Simulation summary

According to r2SCAN, F6Rb2Zn (Fm-3m, No. 225) has a bulk modulus B of 21 GPa. At the r²SCAN+rVV10 level, Ba6Bi2AsN (P21/c) shows an elastic shear modulus of 13.8 GPa, an E of 36.1 GPa, a negative ratio of transverse to axial strain of 0.31, a mass density of 5.67 g/cm3, a hydrostatic bulk modulus of 32.2 GPa and a universal anisotropy of 0.58. At the r2SCAN level, Ir2Sc4Si (R-3m, No. 166) shows a per-atom electron population of the occupied Sc(3d) states of 1.9, a centroid of the occupied Sc 3d PDOS (EF = 0) of -2.44 eV, a per-atom electron population of the occupied Ir(5d) states of 8.1, a centroid of the occupied Ir 5d PDOS (EF = 0) of -3.07 eV, a per-atom electron population of the occupied Si(3p) states of 3.3 and a centroid of the occupied Si 3p PDOS (EF = 0) of -3.21 eV. At the r²SCAN+rVV10 level, In2GaAlS4 (I-4) shows a NN Al–S separation of 2.26 Å, a NN Ga–S separation of 2.28 Å and a NN In–S separation of 3.10 Å. According to r²SCAN+U, Fe2InO4 (Cm) has a mean atomic volume of 11.8 Å³ per atom. At the r²SCAN+rVV10 level, C21H12 (R3c, No. 161) shows a bulk modulus B of 13 GPa. At the r2SCAN level, Sr2PdPt4Si3 (P-4m2) shows an unscreened Drude plasma frequency ħω_p of 4.48 eV, a lowest principal unscreened plasma frequency of 3.03 eV, a lowest bulk plasmon energy of 14.58 eV, a −ε1/ε2 at 633 nm of 0.34, a fraction of incident sunlight absorbed by an opaque specimen of 38 % and a VLT (10 nm film) of 33 %. According to r2SCAN, BiPd5Pt6 (Immm, No. 71) has a NN Pd–Pt separation of 2.74 Å, a smallest platinum–platinum separation d_min of 2.75 Å and a NN Pd–Bi separation of 2.78 Å. According to r²SCAN+rVV10, Au2K2S4Sn (P-1, No. 2) has a zz component of the Sn electric-field-gradient tensor in its principal axis system of -4.71 ×10²¹ V/m² and an EFG asymmetry parameter η at the Sn site of 0.63. According to r2SCAN, InMgScSn (Pmmm, No. 47) has a NN Mg–In separation of 3.11 Å and a NN Sc–Sn separation of 3.11 Å. According to r2SCAN, Ba3CaNi (Pm-3m) has an elastic shear modulus of 9.7 GPa, an E of 24.1 GPa, a negative ratio of transverse to axial strain of 0.24, a mass density of 3.55 g/cm3, a hydrostatic bulk modulus of 15.5 GPa and a universal anisotropy of 0.05. At the r²SCAN+rVV10 shifted to the HSE06 gap level, Cl4HgU (C2/c, No. 15) shows a zero-frequency electronic refractive index of 1.98, a high-frequency relative permittivity of 3.94, a n(589 nm) of 2.07, a Δn (long-wavelength limit) of 0.053, an optical anisotropy Δn (589 nm) of 0.104 and a direct optical absorption onset E_onset at 1 μm⁻¹ of 1.61 eV.